Calculated properties

HfN (hafnium mononitride) (Fm-3m), C bound to the Hf vacancy; PBEsol on rescaled r2SCAN geometries (remark: not checked against measurements); log₁₀(N_vac/N_host) for a trapped C fraction of 0.5 at T = 100 °C -11.4; log₁₀(N_vac/N_host) for a trapped C fraction of 0.5 at T = 400 °C -6.3; log₁₀(N_vac/N_host) for a trapped C fraction of 0.5 at T = 800 °C -3.9